formula & space group & system & method & result \\
\hline
CHfNTi & P4/mmm, tetragonal & +0.75% biaxial strain in the (001) plane & MACE-MPA-0 (machine-learned potential) & strain energy per atom 2.523 meV/atom; direction-averaged in-plane stress σ$_{ip}$ (positive for tension) 4.804 GPa \\
ordered CdSe$_{0.25}$Te$_{0.75}$ & Pm, monoclinic & - & HSE06@PBE & theoretical min. direct gap 1.212 eV \\